{"formula": "Al2CaPt", "sg": "Cmcm", "xc": "DFT-r2SCAN", "elastic stiffness constant C11 [GPa]": 172, "elastic stiffness constant C12 [GPa]": 35.4, "elastic stiffness constant C13 [GPa]": 72.2, "elastic stiffness constant C22 [GPa]": 86.7, "elastic stiffness constant C23 [GPa]": 27.8, "elastic stiffness constant C33 [GPa]": 133}
{"formula": "AgZn3", "sg": "Pmm2", "xc": "DFT-r2SCAN", "number of electrons in occupied 4d states per Ag atom": 9.9, "band center ε_4d − E_F of occupied Ag states [eV]": -5.54, "number of electrons in occupied 3d states per Zn atom": 10, "band center ε_3d − E_F of occupied Zn states [eV]": -7.87}
{"formula": "Ir2TaTi3", "sg": "P4/mmm", "xc": "DFT-r2SCAN", "absorptive part ε_2 of the interband dielectric function averaged from 800 to 2500 nm": 45}
{"formula": "In5Se8", "sg": "F-43m", "xc": "r2SCAN+rVV10", "average volume of indium atoms by Bader partitioning [Å³]": 17.6, "average volume of selenium atoms by Bader partitioning [Å³]": 32.4}
{"formula": "Al9La11Ni4", "sg": "Cmmm", "xc": "DFT-r2SCAN", "electric field gradient V_zz at Ni [×10²¹ V/m²]": 8.85, "electric field gradient asymmetry η at the nickel nucleus": 0.59, "absolute value of eQV_zz/h at the nickel nucleus [MHz]": 34.7, "highest ν_NQR(Ni) [MHz]": 18.3}
{"formula": "Rb2TeF7", "sg": "C2/c", "xc": "DFT-HSE06", "calculated energy gap [eV]": 1.6}
{"formula": "Cr5CsSe8", "sg": "C2/m", "xc": "DFT-r2SCAN", "valence-band effective DOS at 300 K [per cm³]": 8.6e+19, "energy separation to the next valence band of the same spin [eV]": 0.03, "energy offset to the valence-band maximum of the other spin channel [eV]": 0.26}
{"formula": "MgTi4Ru5", "sg": "P4/mmm", "xc": "DFT-r2SCAN", "bulk modulus B_0 [GPa]": 194}
{"formula": "CuRbTe3V", "sg": "P21/m", "xc": "r2SCAN+rVV10", "ΔE_hull [meV atom⁻¹]": 16, "E_coh [eV per atom]": 3.52, "D_calc [g/cm3]": 5.56, "formation energy with SOC [eV per atom]": -0.613}
{"formula": "Heusler Ni2NbGa", "sg": "Fm-3m", "xc": "DFT-r2SCAN", "elastic stiffness constant C11 [GPa]": 227, "elastic stiffness constant C12 [GPa]": 191, "elastic stiffness constant C44 [GPa]": 93.3}
{"formula": "Cu4HfSe4", "sg": "I-42m", "xc": "DFT-r2SCAN", "bulk modulus B_0 [GPa]": 66}
{"formula": "F5Rb2Sc", "sg": "C2/m", "xc": "r2SCAN shifted to the HSE06 gap", "n_∞": 1.46, "ε_∞": 2.12, "refractive index n (λ = 589 nm)": 1.46, "birefringence Δn at long wavelengths": 0.016, "Δn at 589 nm": 0.016, "Abbe number": 95}
{"formula": "Mg3Pt12Y", "sg": "P4/mmm", "xc": "DFT-r2SCAN", "Fermi-level DOS including spin-orbit effects [per eV per atom]": 0.94, "cohesive energy including spin-orbit coupling [eV per atom]": 5.13}
{"formula": "BaMg2Ga2N4", "sg": "Cm", "xc": "DFT-r2SCAN", "ΔE(VB1–VB2) [eV]": 0.00}
{"formula": "MgPt5Sc4", "sg": "P4/mmm", "xc": "DFT-r2SCAN", "maximum ρλ over the transport axes [×10⁻¹⁶ Ω m²]": 11.0}
{"formula": "Cl9Na2Nb3", "sg": "C2/m", "xc": "DFT-r2SCAN", "average volume of sodium atoms by Bader partitioning [Å³]": 11.2, "average volume of niobium atoms by Bader partitioning [Å³]": 13.8, "average volume of chlorine atoms by Bader partitioning [Å³]": 29.6}